DFT results

At the GGA-PBE level, NbV3O8 [P2/m, monoclinic] shows a density of electronic states g(E) within roughly 0.4 eV on either side of the Fermi level of 0.478 states/eV per atom, a near-EF spin polarization of 92.22 % and a largest atomic spin magnetic moment of 1.489 μ_B.
At the GGA-PBEsol level, a neutral Al-on-Ir antisite in B2 IrAl [Pm-3m] (32-atom cell) (remark: doubtful) shows a density of electronic states g(E) within roughly 0.4 eV on either side of the Fermi level of 0.257 states/eV per atom.
At the GGA-PBEsol level, Pd substituting for Ir in C15 YIr2 [Fd-3m] (1 in 16) shows a density of electronic states g(E) within roughly 0.4 eV on either side of the Fermi level of 0.694 states/eV per atom.
According to r²SCAN, a neutral Ta vacancy (next to 5 C and 1 Si) in Ta3NbC3Si [Immm] (32-atom cell) has a density of electronic states g(E) within roughly 0.4 eV on either side of the Fermi level of 0.352 states/eV per atom.
According to GGA-PBE, aluminum-site tin in Fe3Al [Fm-3m, cubic] (substitution level 1/8) has a density of electronic states g(E) within roughly 0.4 eV on either side of the Fermi level of 0.956 states/eV per atom, a near-EF spin polarization of -24.97 %, a total spin moment ms of the cell of 45.25 μ_B and a largest atomic spin magnetic moment of 2.340 μ_B.
At the r²SCAN level, Sn2Pb3Ge5 [C2, monoclinic] shows a density of electronic states g(E) within roughly 0.4 eV on either side of the Fermi level of 0.098 states/eV per atom.
At the LDA level, antimony-site germanium in Au5Sb [R32, rhombohedral] (substitution level 1/4) (remark: doubtful) shows a density of electronic states g(E) within roughly 0.4 eV on either side of the Fermi level of 0.291 states/eV per atom.
At the PW91 level, a neutral vacant chromium site in rutile CrO2 (24-atom host supercell) shows a density of electronic states g(E) within roughly 0.4 eV on either side of the Fermi level of 0.333 states/eV per atom, a near-EF spin polarization of 89.19 %, a total spin moment ms of the cell of 9.995 μ_B and a largest atomic spin magnetic moment of 1.865 μ_B.
At the GGA-PBEsol level, HfZr3Ti2N6 [P-3m1, trigonal] shows a density of electronic states g(E) within roughly 0.4 eV on either side of the Fermi level of 0.344 states/eV per atom.
At the r²SCAN level, a neutral vacant cobalt site in CoNiSi4 [R-3m, rhombohedral] (24-atom host supercell) shows a density of electronic states g(E) within roughly 0.4 eV on either side of the Fermi level of 0.219 states/eV per atom.
At the r²SCAN level, carbon-site chlorine (next to 6 Zr) in Zr3TiC4 [Pm-3m, cubic] (substitution level 1/16) shows a density of electronic states g(E) within roughly 0.4 eV on either side of the Fermi level of 0.208 states/eV per atom.
According to GGA-PBE, cobalt-site aluminum (site 4 of 4) in Ti2TaCo9 [P4/mmm, tetragonal] (dopant: Al, 11.1%) has a density of electronic states g(E) within roughly 0.4 eV on either side of the Fermi level of 1.006 states/eV per atom.
At the GGA-PBE level, PtRhCo4Ni2Al8 [I4/mmm, tetragonal] shows a density of electronic states g(E) within roughly 0.4 eV on either side of the Fermi level of 0.460 states/eV per atom, a near-EF spin polarization of 13.61 %, a largest atomic spin magnetic moment of 0.625 μ_B and a mixing enthalpy with respect to P4/mmm RhCo2NiAl4 and P4/mmm PtCo2NiAl4 of -2.864 meV per atom.
At the PBE+D3(BJ) level, Ta2W2S7Se [P3m1, trigonal] shows a density of electronic states g(E) within roughly 0.4 eV on either side of the Fermi level of 0.324 states/eV per atom.
At the rSCAN level, BaFe2Al9 [P6/mmm, hexagonal] shows a density of electronic states g(E) within roughly 0.4 eV on either side of the Fermi level of 0.573 states/eV per atom.
At the GGA-PBEsol level, the (010) surface plane of MnP-type PdGe [Pnma, orthorhombic] (3.5 Å thick) shows a density of electronic states g(E) within roughly 0.4 eV on either side of the Fermi level of 0.572 states/eV per atom.